r²SCAN+rVV10 predicts that a single Si atom on a pristine freestanding 1H-WS<sub>2</sub> monolayer (at the transition state for passing through) (remark: bonds of the sheet break open) has a host-sheet strain energy E<sub>strain</sub> of 4.90 eV and a magnetic moment from the integrated net spin density of 0.00 Bohr magnetons.

r²SCAN+rVV10 predicts that single Cd atom on free-standing ML 1H-WSe<sub>2</sub> with a pair of nearest-neighbour vacant Se columns (at the transition state for passing through) has an energy required to deform the sheet of 0.65 eV.

r²SCAN+rVV10 predicts that one Y atom on suspended single-layer 1T-PtS<sub>2</sub> with a closest-spaced pair of V_S, one per face (at the transition state for passing through) has an energy required to deform the sheet of 4.25 eV.